first transition state (TS1) for HF2⁻ attack on Zr(OH)3-OZr(OH)3 (a cluster representing ZrO2) leading to Zr–O bond rupture in water, 4 further explicit waters, etchant at 1 mol/L, a path on which the metal first binds the new group; at this point: Zr-F forms by ωB97M-V/SMD//B3LYP-D4 => Zr-O Wiberg bond order (bond to the leaving group) 0.47, intrinsic atomic orbital charge on the central Zr 1.73 e, intrinsic atomic orbital charge on the leaving O -0.83 e, Zr-F Wiberg bond order (forming bond) 0.16
baddeleyite-type HfO2, Y_{Hf}–H_{i} center, energetically preferred configuration in each charge state by HSEsol (remark: the pair may not be bound; not checked against measurements) => transition level above valence band (0/-2) 4.35 eV, pressure coefficient of the transition level's height above the valence band (0/-2) 21 meV/GPa, pressure coefficient of the transition level's depth below the conduction band (0/-2) -9 meV/GPa
InAl3P4 (P-43m, No. 215), Ir_{In}, ordered phase of the alloy by DD-RSH-CAM (remark: a charge may not be stable) => lowest stable charge -2 e
Zn4SeS3 (P-43m, No. 215), F_{i}, ordered phase of the alloy by HSE06 => distance from the F atom to its nearest neighbour, Zn (charge +1) 1.97 Å
GaN, Mn_{Ga}–P_{N} center, charge +2, spin 1, about C3v symmetry, nucleus: Ga with 4 N at 1.93 to 1.95 Å, 5.77 Å from the atom with the most spin, mean of 6 alike by r2SCAN on HSE06 geometries => quadrupole coupling eQVzz/h of ⁶⁹Ga -5.86 MHz, net spin on the atom (in its Voronoi cell) 0.001 electrons
Si, B_{Si}–Fe_{i} center, spin state with total moment 4 μB for defect charge +1 and 3 μB for defect charge 0 by HSE06 (remark: the carrier changes its orbital on the way; from an extrapolated curve; such barriers missed their lab check, and real ones can be far lower) => classical capture barrier from the configuration-coordinate curves (electron capture at charge +1) 2.33 eV, classical capture barrier from the configuration-coordinate curves (hole capture at charge 0) 0.00 eV
F-43m InP host with gallium incorporated at 3.12% of the indium lattice positions (6.1×10²⁰ cm⁻³), ordered neutral dopants, r2SCAN+rVV10 lattice parameters of the pristine host, spin-orbit coupling neglected by HSE06 on r2SCAN geometries (remark: this method missed its lab check) => calculated change in the band gap on doping (between the host-like band edges) -0.022 eV
[Ba(H2O)9]²⁺ in aqueous solution, tricapped trigonal prismatic, singlet by ωB97M-V/SMD//B3LYP-D4 with no outer waters => HOMO energy -11.929 eV, LUMO energy (may be a diffuse state) 0.195 eV, continuum solvation energy -777.5 kJ/mol, dipole moment (about the center of mass) 3.70 D
In-Ga-Zn oxide (amorphous, 3:2:1 metal atomic ratio), In atom (with a share of the trapped electrons; neighbours O at 2.15, 2.25, 2.27, 2.42 and 2.46 Å; nearest metal Ga at 2.98 Å; 1.86 Å from the defect) at an O vacancy (charge 0; the missing O was bonded to 2 In and 1 Ga; nearest metals In at 1.7 Å, In at 1.9 Å, Ga at 2.6 Å, Ga at 3.1 Å and Ga at 3.4 Å) by r2SCAN (remark: such values missed their lab check, which had only other elements; a learned potential made the glass) => quadrupole coupling C_Q of ¹¹⁵In 126 MHz, field-gradient asymmetry η 0.79
gaseous RuO(OH), name: hydroxooxoruthenium by binary-encounter-Bethe (BEB) theory on G0W0 levels//ωB97X-D3(BJ) (remark: not checked against measurements; a ground state's spin is unsure) => electron-impact ionization rate coefficient (Maxwellian electrons, kT = 2 eV) 4.2e-16 m³/s, electron-impact ionization rate coefficient (Maxwellian electrons, kT = 3 eV) 2.7e-15 m³/s, electron-impact ionization rate coefficient (Maxwellian electrons, kT = 5 eV) 1.5e-14 m³/s, electron-impact ionization rate coefficient (Maxwellian electrons, kT = 10 eV) 7e-14 m³/s
amorphous In2O3, In atom (bonded to 6 O at 2.09 to 2.54 Å) (the lower in coupling of 2 such), defect-free, quenched sample 5 by HSE06 on r2SCAN geometries (remark: such values missed their lab check, which had only other elements; a learned potential made the glass) => quadrupole coupling C_Q of ¹¹⁵In 174 MHz
Ta(CH3O)5* dissociation into Ta(CH3O)4* + CH3O* on the nitrogen-terminated (10-11) surface of ε-TaN by optB88-vdW//rev-vdW-DF2 (remark: the same calculation in rev-vdW-DF2 missed its lab check) => activation barrier from the adsorbed reactant 0.39 eV, energy of the transition state relative to the gas-phase reactant -4.41 eV
gas-phase proton-transfer reaction Ta(OH)3F2 + H2O → Ta(OH)4F + HF by ωB97X-D3(BJ) => Ta-O distance (new bond in the first product) 1.91 Å, Ta-O Mayer bond order (new bond in the first product) 1.13, Hirshfeld charge on the Ta in the first product 0.90 e, H-F distance (new bond in the second product) 0.93 Å, H-F Mayer bond order (new bond in the second product) 0.97
VOCl2 + CH3Cl abstraction channel of the gas-phase VOCl3 + CH3 reaction by transition-state theory with Eckart tunneling on PBE0-D3(BJ)//ωB97X-D3(BJ) (remark: not checked against measurements) => log10 of the rate constant in cm³ molecule⁻¹ s⁻¹ (100 °C, high-pressure limit) -12.7, log10 of the rate constant in cm³ molecule⁻¹ s⁻¹ (200 °C, high-pressure limit) -12.6, log10 of the rate constant in cm³ molecule⁻¹ s⁻¹ (300 °C, high-pressure limit) -12.5, log10 of the rate constant in cm³ molecule⁻¹ s⁻¹ (400 °C, high-pressure limit) -12.4
OH-terminated α-cristobalite SiO2(101) with 4.9 OH nm⁻² as single silanols, reaction Si-O-H* + SiMe3(NMe2) → Si-O-SiMe3* + HNMe2 (next cycle's ligand exchange; following O-H* + SiCl4 → O-SiCl3* + HCl and then O-SiCl3* + H2O → O-SiCl2(OH)* + HCl and then O-SiCl2(OH)* + H2O → O-SiCl(OH)2* + HCl and then O-SiCl(OH)2* + H2O → O-Si(OH)3* + HCl; the grafted Si is bonded to one O of the surface), 1.63 nm² supercell by r2SCAN+rVV10 => highest occupied level of the slab (after the step, with any gaseous product gone, relative to vacuum) -7.21 eV, lowest unoccupied level of the slab (after the step, with any gaseous product gone, relative to vacuum) -1.56 eV, change in the cell's outward dipole (after the step, with any gaseous product gone, from the surface before the step) -0.16 e Å
a Si dangling bond (backed by two Si and one O) near the interface of SiO2 on Si(001) (model 3), 0.7 Å into the Si from interface 2, total charge 0, reaction: Si-H + HF → Si-F + H2 by r2SCAN (remark: one path at one site in one model; an end point may not be fully relaxed; the path dips below its end; the products have a lower arrangement; not checked against measurements) => energy of the final state relative to the neutral passivated site alone and HF in the gas -0.24 eV